harmonic transition-state theory on rev-vdW-DF2 predicts that the reaction TiBr4* → TiBr3* + Br* on Al-terminated γ-TiAl(110) precovered with 8.8 CH3 per nm² (periodic surface cell of 1.37 square nanometres) (remark: this method missed its lab check on clean surfaces' barriers; the surface itself rearranges; counts from the reactant's rearranged layer; the top may be too high, as its layer is in a higher form than the reactant's; the search may have missed a lower arrangement of the layer; may include a further rebuilding of the surface; the layer is metastable; only an estimate, as no saddle converged; may be too fast, as any rise to the separated fragments isn't counted) has a log10 γ (reaction probability per gas-phase collision with the surface, no blocking by the layer, 300 °C) of -8.0.
harmonic transition-state theory on RPBE//rev-vdW-DF2 predicts that the reaction HCOOH* → CHOH* + O* on Ir(111) precovered with 1.9 hfac per nm² (1.61 nm² cell, hfac: hexafluoroacetylacetonate) (remark: any barrier to entering the layer is left out) has a log10 γ (reaction probability per gas-phase collision with the surface, no blocking by the layer, 300 °C) of -20.0.
harmonic transition-state theory on RPBE//rev-vdW-DF2 predicts that the reaction Rh(cod)(Cp)* → Rh(cyclo[CCHCHCHCH])(cod)* + H* on Rh(111) precovered with 7.6 CO per nm² (1.57 nm² cell, cod: 1,5-cyclooctadiene) (remark: any barrier to entering the layer is left out; may be too fast, as any rise to the separated fragments isn't counted) has a log10 γ (reaction probability per gas-phase collision with the surface, no blocking by the layer, 300 °C) of -13.1.
harmonic transition-state theory on r2SCAN+rVV10//rev-vdW-DF2 gives the reaction Pt(CH3)3(Cp)* → Pt(CH3)3* + (Cp)* on Si-terminated PtSi(011) (axes b < a < c) precovered with 2.5 H per nm² (periodic surface cell of 1.58 square nanometres) (remark: the same calculation in rev-vdW-DF2 missed its lab check on clean surfaces' barriers; the path may rise further; any barrier to entering the layer is left out; only an estimate, as no saddle converged; may be too fast, as any rise to the separated fragments isn't counted) a log10 γ (reaction probability per gas-phase collision with the surface, no blocking by the layer, 300 °C) of -0.1.
harmonic transition-state theory on RPBE//rev-vdW-DF2 predicts that WO₂* → WO* + O* on Si-terminated tetragonal WSi₂(112) with 16.9 preadsorbed Si atoms/nm² (periodic surface cell of 1.24 square nanometres) (remark: the layer has a lower arrangement that the search missed; the surface itself rearranges) has a log10 of the reactive uptake coefficient per gas-surface collision at T = 300 °C of 0.0.
harmonic transition-state theory on r2SCAN+rVV10//rev-vdW-DF2 gives the elementary step MoO₂Cl₂* → MoOCl₂* + O* on the Si termination of Mo₃Si(110) at 7.4 nm⁻² Cl precoverage (periodic surface cell of 1.35 square nanometres) (remark: the same calculation in rev-vdW-DF2 missed its lab check on clean surfaces' barriers; the layer rearranges into a higher form than its reference, and a lower one may exist; any barrier to entering the layer is left out; may be too fast, as any rise to the separated fragments isn't counted) a log10 γ (reaction probability per gas-phase collision with the surface, no blocking by the layer, 300 °C) of 0.0.
harmonic transition-state theory on rev-vdW-DF2 gives the elementary reaction Si₃H₈* → SiH₃SiHSiH₃* + H* on the Si-terminated (111) surface of C54-phase TiSi₂ at a preadsorbed F coverage of 15.4 nm⁻² (periodic surface cell of 1.36 square nanometres) (remark: this method missed its lab check on clean surfaces' barriers; the layer has a lower arrangement that the search missed; the surface itself rearranges; counts from the reactant's rearranged layer; the top may be too high, as its layer is in a higher form than the reactant's; may include a further rebuilding of the surface) a log10 γ (reaction probability per gas-phase collision with the surface, no blocking by the layer, 300 °C) of -23.3.
harmonic transition-state theory on r2SCAN+rVV10//rev-vdW-DF2 gives CH₃OH* → CH₃O* + H* over Mo(110) carrying 1.1 PhMe/nm² (periodic surface cell of 1.75 square nanometres) (remark: the same calculation in rev-vdW-DF2 missed its lab check on clean surfaces' barriers; any barrier to entering the layer is left out) a log10 γ (reaction probability per gas-phase collision with the surface, no blocking by the layer, 300 °C) of 0.0.
harmonic transition-state theory on rev-vdW-DF2 gives CH₃OH* dissociation to CH₃O* + H* on O/Ru(0001) with 5.9 O atoms/nm² (periodic surface cell of 1.02 square nanometres) (remark: this method missed its lab check on clean surfaces' barriers; any barrier to entering the layer is left out) a log10 γ (reaction probability per gas-phase collision with the surface, no blocking by the layer, 300 °C) of -2.3.
harmonic transition-state theory on rev-vdW-DF2 predicts that the reaction Co(tmeda)Cl2* → Co(CH3N(CH3)CH2CHN(CH3)CH3)Cl2* + H* on Si-terminated CoSi2(111) precovered with 6.1 Co per nm² (1.49 nm² cell, tmeda: tetramethylethylenediamine) (remark: this method missed its lab check on clean surfaces' barriers; the barrier may be too high, as the path starts above the reactants' lowest state; may be too fast, as any rise to the separated fragments isn't counted) has a log10 of the reactive uptake coefficient per gas-surface collision at T = 300 °C of 0.0.
harmonic transition-state theory on RPBE//rev-vdW-DF2 predicts that the reaction Si2H6* → 2 SiH3* on Si-terminated tetragonal MoSi2(112) precovered with 1.8 C6H6 per nm² (periodic surface cell of 1.65 square nanometres) has a log10 γ (reaction probability per gas-phase collision with the surface, no blocking by the layer, 300 °C) of -17.0.
harmonic transition-state theory on r2SCAN+rVV10//rev-vdW-DF2 predicts that the reaction SiH3CH3* → SiH2CH3* + H* on Si-terminated MnP-type RhSi(011) (axes b < a < c) precovered with 4.4 PF3 per nm² (periodic surface cell of 1.58 square nanometres) (remark: the same calculation in rev-vdW-DF2 missed its lab check on clean surfaces' barriers; any barrier to entering the layer is left out) has a log10 γ (reaction probability per gas-phase collision with the surface, no blocking by the layer, 300 °C) of -1.2.
harmonic transition-state theory on rev-vdW-DF2 gives the reaction SiH3CH3* → SiH2CH3* + H* on Ni/Si-terminated NiSi(111) precovered with 1.9 (EtCp) per nm² (1.54 nm² cell) (remark: this method missed its lab check on clean surfaces' barriers; any barrier to entering the layer is left out; no saddle was found on the path) a log10 γ (reaction probability per gas-phase collision with the surface, no blocking by the layer, 300 °C) of -0.3.
harmonic transition-state theory on RPBE//rev-vdW-DF2 gives the reaction IrCl(CO)3* → IrCl(CO)2* + CO* on Al/Ir-terminated IrAl(110) precovered with 5.9 Cl per nm² (1.02 nm² cell) (remark: the surface itself rearranges; the layer rearranges into a higher form than its reference, and a lower one may exist; may be too fast, as any rise to the separated fragments isn't counted; further bonds break past the saddle) a log10 γ (reaction probability per gas-phase collision with the surface, no blocking by the layer, 300 °C) of -11.6.
harmonic transition-state theory on optB88-vdW//rev-vdW-DF2 gives the reaction AlH3(N(CH3)3)* → AlH2(N(CH3)3)* + H* on Al-terminated Al3Ti(110) precovered with 10.0 Cl per nm² (1.4 nm² cell) (remark: the same calculation in rev-vdW-DF2 missed its lab check on clean surfaces' barriers; the layer has a lower arrangement that the search missed; the surface itself rearranges; the layer rearranges into a higher form than its reference, and a lower one may exist; may include a further rebuilding of the surface; any barrier to entering the layer is left out; no saddle, and the path may rise further; may be too fast, as any rise to the separated fragments isn't counted) a log10 γ (reaction probability per gas-phase collision with the surface, no blocking by the layer, 300 °C) of -0.1.
harmonic transition-state theory on rev-vdW-DF2 gives the reaction SiH2I2* → SiHI2* + H* on Si-terminated TaSi2(10-12) precovered with 7.9 Br per nm² (1.53 nm² cell) (remark: this method missed its lab check on clean surfaces' barriers; the layer has a lower arrangement that the search missed; the surface itself rearranges; the layer rearranges into a higher form than its reference, and a lower one may exist; may include a further rebuilding of the surface; the barrier may be far too high, as the top wasn't joined to the reactant; no saddle, as the path falls straight to the products) a log10 γ (reaction probability per gas-phase collision with the surface, no blocking by the layer, 300 °C) of -18.7.